Calculated properties

With RPBE ΔSCF on r2SCAN+rVV10 geometries, we obtain for a surface Ru atom (bonded to H and 9 Ru, and to C of the adsorbate; level with the adsorbate-free surface's top heavy atom; one of 2 alike) beside reacted SiMe3F (split into C2H6FSi (on Ru) and CH3 (on Ru)) on pristine Ru(0001) (areal coverage of 0.99 per square nanometer) (remark: its lab check passed, but had no case like this; other products may be lower) a Ru 3d5/2 core-level binding energy relative to EF (calibrated against one experimental peak) of 279.78 eV and a XPS chemical shift of Ru 3d5/2 from the substrate component of -0.21 eV.